{"formula": "HfC", "sg": "Fm-3m", "case": "Ag migration by the interstitial mechanism", "xc": "HSE06 on r2SCAN geometries", "remark": "not checked against measurements; a hybrid on so coarse a k-mesh is unreliable in a metal", "migration barrier (in all three dimensions) [eV]": 2.77}
{"formula": "W", "sg": "Pm3̄n, #223", "case": "interstitial silver (Agᵢ) diffusion", "xc": "optB86b-vdW on r2SCAN geometries", "remark": "not checked against measurements; activation energies built on it missed their lab check", "migration barrier (in all three dimensions) [eV]": 0.43}
{"formula": "diffusion of the pair of substitutional B and a vacancy on Si sites along the (101) twin boundary in MnP-type NiSi", "xc": "DFT-r2SCAN", "remark": "not checked against measurements", "migration barrier (along [010]) [eV]": 1.14, "migration barrier (along [-101]) [eV]": 1.50, "migration barrier in the easiest direction minus the bulk's [eV]": 0.27, "migration barrier in the easiest direction minus the bulk's, plus the segregation energy [eV]": 0.22}
{"formula": "cubic Y₂O₃", "sg": "Ia3̄, #206", "case": "diffusion of the Zr_Y-V_Y complex, path: the lowest for long-range travel, charge -2", "xc": "DFT-r2SCAN", "remark": "not checked against measurements", "migration barrier [eV]": 3.38}
{"formula": "NbAl3", "sg": "I4/mmm", "case": "Zr migration by the vacancy mechanism, on Al's site, paired with a vacancy of Al", "xc": "PBEsol on r2SCAN geometries", "remark": "not checked against measurements; activation energies built on it missed their lab check", "migration barrier (within the (001) plane) [eV]": 1.32, "upper bound on the migration barrier (in all three dimensions) [eV]": 1.82, "top of the highest hop in which the guest moves (above the lowest guest-vacancy pair) [eV]": 1.32}
{"formula": "diffusion of the pair of substitutional W and a vacancy on Rh sites along the Σ3 (112)[11̄0] symmetric tilt grain boundary in CsCl-type RhAl", "xc": "RPBE", "remark": "not checked against measurements", "migration barrier (along [1-10]) [eV]": 3.30}
{"formula": "ZrSi₂", "sg": "Cmcm, #63", "case": "niobium diffusion via vacancies, replacing Zr, paired with a vacancy on the Zr sublattice, axis lengths c < a < b", "xc": "optB86b-vdW on r2SCAN geometries", "remark": "not checked against measurements; activation energies built on it missed their lab check", "migration barrier (within the (010) plane) [eV]": 5.33, "upper bound on the migration barrier (in all three dimensions) [eV]": 5.75, "top of the highest hop in which the guest moves (above the lowest guest-vacancy pair) [eV]": 5.37}
{"formula": "IrSi", "sg": "Pnma, #62", "case": "lanthanum diffusion via vacancies, substitutional on the Si site, paired with a Si vacancy, b < a < c setting", "xc": "optB86b-vdW on r2SCAN geometries", "remark": "not checked against measurements; an upper bound; activation energies built on it missed their lab check", "migration barrier (along [010]) [eV]": 2.27, "upper bound on the migration barrier (within the (001) plane) [eV]": 3.11, "upper bound on the migration barrier (in all three dimensions) [eV]": 3.25}
{"formula": "silicon vacancy defect on the (101)-oriented surface of ThSi₂-type LaSi₂ terminated by Si atoms", "case": "surface reconstruction not considered", "xc": "DFT-PBEsol", "remark": "the same calculation in r2SCAN missed its lab check on pure metals' adatoms; its lowest form is 2 × Si vacancy plus Si adatom; a lower path may exist; a lower form of the defect may exist; may not be converged with the cell's size; another, rearranged cut of this plane is lower; this ideal face wouldn't be stable in equilibrium", "migration barrier (across [010]) [eV]": 2.34, "saddle-point energy relative to the unreconstructed defect (across [010]) [eV]": 1.83}
{"formula": "diffusion of the Co vacancy along the Σ11 (113)[1-10] symmetric tilt grain boundary in fluorite CoSi2", "xc": "RPBE", "remark": "not checked against measurements", "migration barrier (along [1-10]) [eV]": 1.74}
{"formula": "ZrSiO₄", "sg": "I4₁/amd, #141", "case": "interstitial platinum (Ptᵢ) diffusion, path: the lowest for long-range travel along one line, charge 0", "xc": "DFT-PBEsol", "remark": "not checked against measurements", "migration barrier [eV]": 0.85}
{"formula": "Os", "sg": "P6₃/mmc, #194", "case": "silver diffusion via vacancies, on the Os sublattice, in a pair with one Os vacancy", "xc": "RPBE on r2SCAN geometries", "remark": "not checked against measurements", "migration barrier (within the (001) plane) [eV]": 2.94, "upper bound on the migration barrier (in all three dimensions) [eV]": 3.12, "top of the highest hop in which the guest moves (above the lowest guest-vacancy pair) [eV]": 1.44, "solute-vacancy binding energy (positive if they attract) [eV]": 0.53}
{"formula": "Ta₂C", "sg": "P3̄m1, #164", "case": "lanthanum diffusion via vacancies, on the Ta sublattice, in a pair with one Ta vacancy", "xc": "DFT-r2SCAN", "remark": "not checked against measurements; activation energies built on it missed their lab check", "migration barrier (within the (001) plane) [eV]": 5.04, "upper bound on the migration barrier (in all three dimensions) [eV]": 7.30, "top of the highest hop in which the guest moves (above the lowest guest-vacancy pair) [eV]": 5.04}
{"formula": "diffusion of the pair of substitutional Mg and a vacancy on Al sites along the Σ3 (112)[1-10] symmetric tilt grain boundary in L12 Al3Sc", "xc": "DFT-r2SCAN", "remark": "not checked against measurements", "migration barrier (along [1-10]) [eV]": 1.40, "migration barrier (along [11-1]) [eV]": 1.40, "migration barrier in the easiest direction minus the bulk's [eV]": 0.31, "migration barrier in the easiest direction minus the bulk's, plus the segregation energy [eV]": -0.29}
{"formula": "TaN", "sg": "P6̄m2, #187", "case": "calcium diffusion via vacancies, on the Ta sublattice, in a pair with one Ta vacancy", "xc": "DFT-r2SCAN", "remark": "not checked against measurements; a structure wasn't relaxed in its final electronic state; activation energies built on it missed their lab check", "migration barrier (within the (001) plane) [eV]": 3.99, "upper bound on the migration barrier (in all three dimensions) [eV]": 4.42, "top of the highest hop in which the guest moves (above the lowest guest-vacancy pair) [eV]": 1.10}
{"formula": "RuAl", "sg": "Pm3̄m, #221", "case": "rhodium diffusion via vacancies, on the Ru sublattice, in a pair with one Ru vacancy", "xc": "PBEsol on r2SCAN geometries", "remark": "not checked against measurements; activation energies built on it missed their lab check", "migration barrier (in all three dimensions) [eV]": 2.37, "top of the highest hop in which the guest moves (above the lowest guest-vacancy pair) [eV]": 2.34}
{"formula": "zincblende BN", "case": "interstitial chromium (Crᵢ) diffusion, path: the lowest for long-range travel, charge +2", "xc": "DFT-HSE06", "remark": "not checked against measurements", "migration barrier [eV]": 2.37, "migration volume (positive if pressure raises the barrier) [Å³]": 1.3, "slope of the migration barrier with tensile biaxial strain in the (001) plane (minimum over orientations) [meV/%]": -65, "slope of the migration barrier with tensile biaxial strain in the (001) plane (maximum over orientations) [meV/%]": -22, "slope of the migration barrier with tensile strain under uniaxial stress along [110] (minimum over orientations) [meV/%]": -257, "slope of the migration barrier with tensile strain under uniaxial stress along [110] (maximum over orientations) [meV/%]": 161}
{"formula": "Zr", "sg": "P6₃/mmc, #194", "case": "palladium diffusion via vacancies, on the Zr sublattice, in a pair with one Zr vacancy", "xc": "PBEsol on r2SCAN geometries", "remark": "not checked against measurements", "migration barrier (within the (001) plane) [eV]": 0.87, "upper bound on the migration barrier (in all three dimensions) [eV]": 0.87, "top of the highest hop in which the guest moves (above the lowest guest-vacancy pair) [eV]": 0.88, "solute-vacancy binding energy (positive if they attract) [eV]": 0.12}
{"formula": "Ta₂AlC", "sg": "P6₃/mmc, #194", "case": "bismuth diffusion via vacancies, on the Al sublattice, in a pair with one Al vacancy", "xc": "RPBE on r2SCAN geometries", "remark": "not checked against measurements; activation energies built on it missed their lab check", "migration barrier (within the (001) plane) [eV]": 0.68, "top of the highest hop in which the guest moves (above the lowest guest-vacancy pair) [eV]": 0.45}
{"formula": "Nb₄N₃", "sg": "I4/mmm, #139", "case": "interstitial iron (Feᵢ) diffusion", "xc": "RPBE on r2SCAN geometries", "remark": "not checked against measurements", "migration barrier (in all three dimensions) [eV]": 2.78, "solution energy at the highest saddle (against bulk Fe) [eV]": 5.90}
{"formula": "diffusion of the pair of substitutional S and a vacancy on Al sites along the coincidence interface of Al3Sc(111) with O-terminated α-quartz SiO2(0001)", "case": "3:4 coincidence cell, rotation angle 30°, SiO₂ strained by 1.7% and 1.7%", "xc": "RPBE", "remark": "the same calculation in r2SCAN missed its lab check; an idealized interface; a lower structure may exist", "migration barrier (along [10-1]) [eV]": 2.80, "migration barrier (along [-12-1]) [eV]": 2.80, "migration barrier in the easiest direction minus the bulk's [eV]": 1.57, "migration barrier in the easiest direction minus the bulk's, plus the segregation energy [eV]": -2.30}
{"formula": "Ru₂Al₃", "sg": "I4/mmm, #139", "case": "cobalt diffusion via vacancies, on the Al sublattice, in a pair with one Al vacancy", "xc": "optB86b-vdW on r2SCAN geometries", "remark": "not checked against measurements; an upper bound; activation energies built on it missed their lab check", "migration barrier (within the (001) plane) [eV]": 0.89, "upper bound on the migration barrier (in all three dimensions) [eV]": 3.02, "top of the highest hop in which the guest moves (above the lowest guest-vacancy pair) [eV]": 0.44}
{"formula": "diffusion of the Ge interstitial or interstitialcy along the Σ5 (310)[001] symmetric tilt grain boundary in diamond-cubic Si", "case": "charge state q = 0", "xc": "DFT-r2SCAN", "remark": "not checked against measurements; a filled level lies in the conduction band, so the defect's own charge may not be the cell's", "migration barrier (along [001]) [eV]": 0.84, "migration barrier in the easiest direction minus the bulk's [eV]": 0.19, "migration barrier in the easiest direction minus the bulk's, plus the segregation energy [eV]": -1.24}
{"formula": "NbSi₂", "sg": "P6₂22, #180", "case": "interstitial lithium (Liᵢ) diffusion", "xc": "DFT-r2SCAN", "remark": "not checked against measurements", "migration barrier (along [100]) [eV]": 1.12, "migration barrier (in all three dimensions) [eV]": 1.48, "solution energy at the highest saddle (against bulk Li) [eV]": 3.50}
{"formula": "WC", "sg": "P6̄m2, #187", "case": "titanium diffusion via vacancies, on the W sublattice, in a pair with one W vacancy", "xc": "PBEsol on r2SCAN geometries", "remark": "not checked against measurements; activation energies built on it missed their lab check", "migration barrier (within the (001) plane) [eV]": 3.88, "upper bound on the migration barrier (in all three dimensions) [eV]": 4.24, "top of the highest hop in which the guest moves (above the lowest guest-vacancy pair) [eV]": 2.28}
{"formula": "NbC", "sg": "Fm3̄m, #225", "case": "interstitial sodium (Naᵢ) diffusion", "xc": "DFT-r2SCAN", "remark": "not checked against measurements; sensitive to the numerical settings", "migration barrier (in all three dimensions) [eV]": 1.19, "solution energy at the highest saddle (against bulk Na) [eV]": 10.54, "migration barrier as a true interstitial, never resting on a host atom's site [eV]": 0.86}
{"formula": "Pd₂Si", "sg": "P6̄2m, #189", "case": "hafnium diffusion via vacancies, on the Pd sublattice, in a pair with one Pd vacancy", "xc": "optB86b-vdW on r2SCAN geometries", "remark": "not checked against measurements; activation energies built on it missed their lab check", "migration barrier (within the (001) plane) [eV]": 1.47, "upper bound on the migration barrier (in all three dimensions) [eV]": 1.93, "top of the highest hop in which the guest moves (above the lowest guest-vacancy pair) [eV]": 1.47}
{"formula": "diffusion of the pair of substitutional W and a vacancy on Si sites in bulk fluorite NiSi2", "xc": "DFT-r2SCAN", "remark": "not checked against measurements", "migration barrier [eV]": 2.48}
{"formula": "TiSi", "sg": "Pnma, #62", "case": "platinum diffusion via vacancies, replacing silicon, paired with a silicon vacancy, with b < c < a", "xc": "PBEsol on r2SCAN geometries", "remark": "not checked against measurements; an upper bound; activation energies built on it missed their lab check", "migration barrier (along [010]) [eV]": 3.08, "upper bound on the migration barrier (in all three dimensions) [eV]": 3.14, "top of the highest hop in which the guest moves (above the lowest guest-vacancy pair) [eV]": 0.64}
{"formula": "V₂AlC", "sg": "P6₃/mmc, #194", "case": "interstitial iridium (Irᵢ) diffusion", "xc": "DFT-r2SCAN", "remark": "not checked against measurements", "migration barrier (within the (001) plane) [eV]": 0.17, "upper bound on the migration barrier (in all three dimensions) [eV]": 6.13, "solution energy at the highest saddle (against bulk Ir) [eV]": 2.49}
{"formula": "B1 TaC", "case": "interstitial helium (Heᵢ) diffusion, path: the lowest for long-range travel", "xc": "DFT-PBEsol", "remark": "not checked against measurements", "migration barrier [eV]": 0.67, "migration volume (positive if pressure raises the barrier) [Å³]": 1.7, "slope of the migration barrier with tensile biaxial strain in the (001) plane (minimum over orientations) [meV/%]": -251, "slope of the migration barrier with tensile biaxial strain in the (001) plane (maximum over orientations) [meV/%]": 32, "slope of the migration barrier with tensile strain under uniaxial stress along [100] (minimum over orientations) [meV/%]": -108, "slope of the migration barrier with tensile strain under uniaxial stress along [100] (maximum over orientations) [meV/%]": 136}
{"formula": "diffusion of the pair of substitutional Sn and a vacancy on Si sites in bulk C11b MoSi2", "xc": "DFT-r2SCAN", "remark": "not checked against measurements", "migration barrier [eV]": 0.85}